DFT results

Compound	Symmetry	Case	Method	Remark	Result
Mo2N (dimolybdenum nitride)	I4_1/amd, no. 141	randomly distributed substitutional O on N sites, 19% of N sites, equivalent to 6.2 per 100 total lattice sites	r2SCAN on PBEsol geometries	the perfect host distorts too; even the perfect host changes shape in PBEsol, so it may not keep this structure	rough proportion of the projected density of states (PDOS) at the Fermi energy due to molybdenum 95 %; rough proportion of the projected density of states (PDOS) at the Fermi energy due to nitrogen 4 %; rough proportion of the projected density of states (PDOS) at the Fermi energy due to oxygen 1 %
Rh (elemental rhodium)	Fm-3m, no. 225	randomly distributed O interstitials, c = 2.9/100 per lattice site	r2SCAN on PBEsol geometries	-	rough proportion of the projected density of states (PDOS) at the Fermi energy due to rhodium 100 %; rough proportion of the projected density of states (PDOS) at the Fermi energy due to oxygen 0.0 %
AlIr	Pm-3m, no. 221	random vacancies on the Ir sublattice, 6% of Ir sites, equivalent to 2.8 per 100 total lattice sites	r2SCAN on PBEsol geometries	-	rough proportion of the projected density of states (PDOS) at the Fermi energy due to iridium 95 %; rough proportion of the projected density of states (PDOS) at the Fermi energy due to aluminum 5 %
TaN (tantalum(III) nitride)	P-6m2, no. 187	random vacancies on the N sublattice, 6% of N sites, equivalent to 2.9 per 100 total lattice sites	r2SCAN on PBEsol geometries	-	rough proportion of the projected density of states (PDOS) at the Fermi energy due to tantalum 94 %; rough proportion of the projected density of states (PDOS) at the Fermi energy due to nitrogen 6 %
W	Im-3m	randomly placed interstitial H atoms, 6.0 per 100 lattice sites	r2SCAN on PBEsol geometries	-	rough proportion of the projected density of states (PDOS) at the Fermi energy due to tungsten 100 %; rough proportion of the projected density of states (PDOS) at the Fermi energy due to hydrogen 0.0 %
AlMo3	Pm-3n, no. 223	randomly distributed substitutional Al on Mo sites, 8% of Mo sites, equivalent to 6.2 per 100 total lattice sites	r2SCAN on PBEsol geometries	-	rough proportion of the projected density of states (PDOS) at the Fermi energy due to aluminum 1 %; rough proportion of the projected density of states (PDOS) at the Fermi energy due to molybdenum 99 %
Al3Nb	I4/mmm	randomly placed Nb vacancies, D022 structure, 3.1 per 100 lattice sites, or 12% of the Nb sites	r2SCAN on PBEsol geometries	-	rough proportion of the projected density of states (PDOS) at the Fermi energy due to aluminum 23 %; rough proportion of the projected density of states (PDOS) at the Fermi energy due to niobium 77 %
amorphous HfSi2	-	melt-quenched	r2SCAN on PBEsol geometries	a learned potential made the glass	approximate relative weight of Hf states in the projected DOS at E_F 69 %; approximate relative weight of Si states in the projected DOS at E_F 31 %
W5Si3 (pentatungsten trisilicide)	I4/mcm, no. 140	randomly distributed substitutional W on Si sites, 17% of Si sites, equivalent to 6.2 per 100 total lattice sites	r2SCAN on PBEsol geometries	-	rough proportion of the projected density of states (PDOS) at the Fermi energy due to silicon 1 %; rough proportion of the projected density of states (PDOS) at the Fermi energy due to tungsten 99 %
Pt2Al3 in amorphous form	-	quenched from the melt	r2SCAN on PBEsol geometries	a learned potential made the glass	approximate relative weight of Pt states in the projected DOS at E_F 78 %; approximate relative weight of Al states in the projected DOS at E_F 22 %
Al4Ca	I4/mmm, no. 139	atomic site-swapping disorder, long-range atomic order 0.00, ordered limit 1, random limit 0	r2SCAN on PBEsol geometries	the lattice partly rebuilt itself on relaxing; a cell changed shape, which a film might not allow	rough proportion of the projected density of states (PDOS) at the Fermi energy due to calcium 30 %; rough proportion of the projected density of states (PDOS) at the Fermi energy due to aluminum 70 %
Al3Sc	Pm-3m	randomly placed Al vacancies, 2.9 per 100 lattice sites, or 4% of the Al sites	r2SCAN on PBEsol geometries	-	rough proportion of the projected density of states (PDOS) at the Fermi energy due to scandium 72 %; rough proportion of the projected density of states (PDOS) at the Fermi energy due to aluminum 28 %
ScSi (scandium monosilicide)	Cmcm, no. 63	random vacancies on the Si sublattice, 12% of Si sites, equivalent to 6.2 per 100 total lattice sites	r2SCAN on PBEsol geometries	run without spin, though such a defect may be magnetic	rough proportion of the projected density of states (PDOS) at the Fermi energy due to scandium 90 %; rough proportion of the projected density of states (PDOS) at the Fermi energy due to silicon 10 %
Cu	Fm-3m	randomly placed Si atoms on Cu sites, 2.9 per 100 lattice sites	r2SCAN on PBEsol geometries	-	rough proportion of the projected density of states (PDOS) at the Fermi energy due to copper 98 %; rough proportion of the projected density of states (PDOS) at the Fermi energy due to silicon 2 %
TaC (tantalum(IV) carbide)	Fm-3m, no. 225	random vacancies on the C sublattice, 24% of C sites, equivalent to 12.0 per 100 total lattice sites	r2SCAN on PBEsol geometries	-	rough proportion of the projected density of states (PDOS) at the Fermi energy due to tantalum 91 %; rough proportion of the projected density of states (PDOS) at the Fermi energy due to carbon 9 %
Ta2N (tantalum heminitride)	P-3m1, no. 164	random vacancies on the Ta sublattice, 5% of Ta sites, equivalent to 3.0 per 100 total lattice sites	r2SCAN on PBEsol geometries	-	rough proportion of the projected density of states (PDOS) at the Fermi energy due to tantalum 94 %; rough proportion of the projected density of states (PDOS) at the Fermi energy due to nitrogen 6 %
RuSi in amorphous form	-	quenched from the melt	r2SCAN on PBEsol geometries	a learned potential made the glass	approximate relative weight of Ru states in the projected DOS at E_F 94 %; approximate relative weight of Si states in the projected DOS at E_F 6 %
Ru (elemental ruthenium)	P6_3/mmc, no. 194	randomly distributed C interstitials, c = 3.1/100 per lattice site	r2SCAN on PBEsol geometries	-	rough proportion of the projected density of states (PDOS) at the Fermi energy due to ruthenium 100 %; rough proportion of the projected density of states (PDOS) at the Fermi energy due to carbon 0.0 %
NiSi2 (nickel disilicide)	Fm-3m, no. 225	randomly distributed substitutional C on Si sites, 18% of Si sites, equivalent to 12.1 per 100 total lattice sites	r2SCAN on PBEsol geometries	the lattice partly rebuilt itself on relaxing; a cell changed shape, which a film might not allow; not fully relaxed	rough proportion of the projected density of states (PDOS) at the Fermi energy due to nickel 68 %; rough proportion of the projected density of states (PDOS) at the Fermi energy due to silicon 24 %; rough proportion of the projected density of states (PDOS) at the Fermi energy due to carbon 8 %
CoSi (cobalt monosilicide)	P2_13, no. 198	randomly distributed N interstitials, c = 3.1/100 per lattice site	r2SCAN on PBEsol geometries	-	rough proportion of the projected density of states (PDOS) at the Fermi energy due to cobalt 93 %; rough proportion of the projected density of states (PDOS) at the Fermi energy due to silicon 5 %; rough proportion of the projected density of states (PDOS) at the Fermi energy due to nitrogen 2 %
CoSi2 (cobalt disilicide)	Fm-3m, no. 225	randomly distributed substitutional Si on Co sites, 17% of Co sites, equivalent to 5.8 per 100 total lattice sites	r2SCAN on PBEsol geometries	-	rough proportion of the projected density of states (PDOS) at the Fermi energy due to cobalt 67 %; rough proportion of the projected density of states (PDOS) at the Fermi energy due to silicon 33 %
CuAl2 (copper dialuminide)	I4/mcm, no. 140	random vacancies on the Al sublattice, 9% of Al sites, equivalent to 6.2 per 100 total lattice sites	r2SCAN on PBEsol geometries	-	rough proportion of the projected density of states (PDOS) at the Fermi energy due to copper 58 %; rough proportion of the projected density of states (PDOS) at the Fermi energy due to aluminum 42 %
RuAl (ruthenium monoaluminide)	Pm-3m, no. 221	randomly distributed substitutional S on Al sites, 12% of Al sites, equivalent to 6.1 per 100 total lattice sites	r2SCAN on PBEsol geometries	-	rough proportion of the projected density of states (PDOS) at the Fermi energy due to ruthenium 99 %; rough proportion of the projected density of states (PDOS) at the Fermi energy due to aluminum 0.0 %; rough proportion of the projected density of states (PDOS) at the Fermi energy due to sulfur 1 %
TiSi (titanium monosilicide)	Pnma, no. 62	randomly distributed substitutional Ti on Si sites, 12% of Si sites, equivalent to 6.2 per 100 total lattice sites	r2SCAN on PBEsol geometries	run without spin, though such a defect may be magnetic	rough proportion of the projected density of states (PDOS) at the Fermi energy due to titanium 97 %; rough proportion of the projected density of states (PDOS) at the Fermi energy due to silicon 3 %